DFT results

Cd7STe6 (R3m), neutral vacant Te site (site 6 of 6), 42-atom supercell by r2SCANh → calculated largest E_g near the Fermi energy 1.517 eV, calculated E_LUMO − E_HOMO 1.517 eV
Ca5S4Se (C2/m) by HSE → calculated bandgap energy 3.3 eV
SrV3O8 (C2/m), (100)-oriented surface, 4.3 Å slab by r2SCAN+rVV10 → electron affinity 5.6 eV
Sr4CaO5 (I4/m), (001) surface, 10.1 Å film by LDA (remark: doubtful: it includes the strain energy of another functional's geometry) → γ_surf 0.7 J/m^2
GdIrIn (P31m), Co-on-Ir substitution (next to 6 Gd and 3 In), substitution level 1/9 by GGA-PBEsol → electronic density of states near the Fermi level (within about 0.4 eV) 0.738 states/eV per atom, spin polarization P close to the Fermi level -1.09 %, total spin moment per cell 63.4 Bohr magnetons, maximum site-projected spin moment 6.998 Bohr magnetons
ZrTaNb9 (Cm) by r²SCAN → electronic density of states near the Fermi level (within about 0.4 eV) 1.383 states/eV per atom, alloy formation enthalpy from the C2/m parent compounds Ta2Nb9 and Zr2Nb9 8.509 meV per atom
Ba3NiSb2O9 (P-3m1), neutral vacant Ba site (site 1 of 2), 30-atom supercell, referenced to the pure elements by r2SCAN+rVV10 (remark: doubtful: it includes the strain energy of another functional's geometry) → formation energy E_f 10.1 eV
Rb2OsO2F4 (C2/m) by HSE (remark: doubtful: two programs disagree under PBEsol) → mean atomic volume 17 Å3/atom